adsorbed BH3 on a fluorinated α-Al2O3 (0001) surface carrying 15.3 bridging F atoms per nm² (coverage 0.73 per nm², intact) was studied in r2SCAN+rVV10, where its surface preparation energy (distortion to the adsorption geometry) equals 0.01 eV, its E_def(adsorbate) equals 0.01 eV, its interaction energy of the deformed adsorbate and surface equals -0.23 eV, its change in nonlocal dispersion energy on adsorption equals -0.11 eV, its ZPE change on adsorption equals 0.07 eV and its highest harmonic wavenumber of the adsorbate equals 2691 cm^-1.
Within r2SCAN+rVV10, H2Se on amorphous HfO2 with 6.7 OH/nm² (coverage 0.84 per nm², intact) (remark: one small patch, and a learned potential made the glass) is found to have a surface preparation energy (distortion to the adsorption geometry) of 0.09 eV, an E_def(adsorbate) of 0.00 eV, an interaction energy of the deformed adsorbate and surface of -0.72 eV, a change in nonlocal dispersion energy on adsorption of -0.25 eV, a ZPE change on adsorption of 0.06 eV and a highest harmonic wavenumber of the adsorbate of 2396 cm^-1.
SiMe3(NMe2) adsorbed on β-Si3N4(0001) with 6.0 OH and 6.0 NH per nm² (coverage 0.67 per nm², intact) was studied in r2SCAN+rVV10 (remark: the surface is metastable, as it has a lower form), where its surface preparation energy (distortion to the adsorption geometry) equals 0.37 eV, its E_def(adsorbate) equals 0.06 eV, its interaction energy of the deformed adsorbate and surface equals -1.37 eV and its change in nonlocal dispersion energy on adsorption equals -0.38 eV.
SiH3 on an otherwise clean Mo(110) surface (coverage 0.89 per nm², intact) was studied in r2SCAN+rVV10 (remark: at best metastable, as a reacted form is lower in r2SCAN+rVV10), where its surface preparation energy (distortion to the adsorption geometry) equals 0.12 eV, its E_def(adsorbate) equals 0.98 eV, its interaction energy of the deformed adsorbate and surface equals -5.13 eV, its change in nonlocal dispersion energy on adsorption equals -0.25 eV, its ZPE change on adsorption equals 0.03 eV and its highest harmonic wavenumber of the adsorbate equals 2194 cm^-1.
Hf(NEtMe)4 adsorbed on α-cristobalite SiO2(101) with 4.9 single silanols per nm² (coverage 0.61 per nm², intact) was studied in r2SCAN+rVV10 (remark: at best metastable, as a reacted form is lower in r2SCAN+rVV10), where its surface preparation energy (distortion to the adsorption geometry) equals 0.34 eV, its E_def(adsorbate) equals 0.26 eV, its interaction energy of the deformed adsorbate and surface equals -1.69 eV and its change in nonlocal dispersion energy on adsorption equals -0.66 eV.
TiCl4 adsorbed on bare anatase TiO2(101) (coverage 0.86 per nm², intact) was studied in r2SCAN+rVV10, where its surface preparation energy (distortion to the adsorption geometry) equals 2.60 eV, its E_def(adsorbate) equals 3.98 eV, its interaction energy of the deformed adsorbate and surface equals -8.36 eV, its change in nonlocal dispersion energy on adsorption equals -0.61 eV, its ZPE change on adsorption equals 0.04 eV and its highest harmonic wavenumber of the adsorbate equals 456 cm^-1.
Within r2SCAN+rVV10, HNEtMe adsorbed on Si(100)-(2×1), with one Cl on each dimer atom (coverage 0.85 per nm², intact) is found to have a surface preparation energy (distortion to the adsorption geometry) of 0.01 eV, an E_def(adsorbate) of 0.00 eV, an interaction energy of the deformed adsorbate and surface of -0.32 eV and a change in nonlocal dispersion energy on adsorption of -0.19 eV.
Within r2SCAN+rVV10, HF on an otherwise clean Cu(100) surface (coverage 0.99 per nm², intact) is found to have a surface preparation energy (distortion to the adsorption geometry) of 0.01 eV, an E_def(adsorbate) of 0.01 eV, an interaction energy of the deformed adsorbate and surface of -0.27 eV, a change in nonlocal dispersion energy on adsorption of -0.08 eV, a ZPE change on adsorption of 0.02 eV and a highest harmonic wavenumber of the adsorbate of 3701 cm^-1.
benzene adsorbed on TiN(111), with a full layer of O in the places of the next N, and H on one O in three (coverage 1.08 per nm², intact) was studied in r2SCAN+rVV10 (remark: an idealized termination), where its surface preparation energy (distortion to the adsorption geometry) equals 0.01 eV, its E_def(adsorbate) equals 0.01 eV, its interaction energy of the deformed adsorbate and surface equals -0.57 eV and its change in nonlocal dispersion energy on adsorption equals -0.35 eV.
Within r2SCAN+rVV10, benzaldehyde adsorbed on Ru(0001), with a full layer of H in fcc hollows (coverage 0.99 per nm², intact) is found to have a surface preparation energy (distortion to the adsorption geometry) of 0.00 eV, an E_def(adsorbate) of 0.00 eV, an interaction energy of the deformed adsorbate and surface of -0.69 eV and a change in nonlocal dispersion energy on adsorption of -0.52 eV.
Within r2SCAN+rVV10, SiH3(NiPr2) adsorbate on a fluorinated m-ZrO2(-111) slab, 18.0 F atoms/nm² (coverage 0.75 per nm², intact) (remark: the surface is metastable, as it has a lower form; a bond of the surface opens) is found to have a surface preparation energy (distortion to the adsorption geometry) of 0.27 eV, an E_def(adsorbate) of 0.11 eV, an interaction energy of the deformed adsorbate and surface of -1.26 eV and a change in nonlocal dispersion energy on adsorption of -0.45 eV.
Within r2SCAN+rVV10, CF3COOH/Cu2O(111), clean surface (coverage 0.81 per nm², intact) (remark: at best metastable, as a reacted form is lower in r2SCAN+rVV10) is found to have a surface preparation energy (distortion to the adsorption geometry) of 0.39 eV, an E_def(adsorbate) of 0.17 eV, an interaction energy of the deformed adsorbate and surface of -1.47 eV and a change in nonlocal dispersion energy on adsorption of -0.31 eV.
Within r2SCAN+rVV10, tBuOH adsorbed on Ir(111), with a quarter layer of O in fcc hollows (2×2) (coverage 0.98 per nm², intact) is found to have a surface preparation energy (distortion to the adsorption geometry) of 0.09 eV, an E_def(adsorbate) of 0.08 eV, an interaction energy of the deformed adsorbate and surface of -1.37 eV and a change in nonlocal dispersion energy on adsorption of -0.49 eV.
Within r2SCAN+rVV10, hexafluoroacetylacetone (enol) adsorbed on bare RuAl(110) (coverage 1.00 per nm², intact) is found to have a surface preparation energy (distortion to the adsorption geometry) of 0.25 eV, an E_def(adsorbate) of 3.21 eV, an interaction energy of the deformed adsorbate and surface of -5.97 eV and a change in nonlocal dispersion energy on adsorption of -0.74 eV.
adsorbed SiF4 on bare amorphous InGaZnO4 (coverage 0.86 per nm², intact) was studied in r2SCAN+rVV10 (remark: one small patch, and a learned potential made the glass), where its surface preparation energy (distortion to the adsorption geometry) equals 1.14 eV, its E_def(adsorbate) equals 4.21 eV, its interaction energy of the deformed adsorbate and surface equals -7.37 eV, its change in nonlocal dispersion energy on adsorption equals -0.39 eV, its ZPE change on adsorption equals 0.03 eV and its highest harmonic wavenumber of the adsorbate equals 877 cm^-1.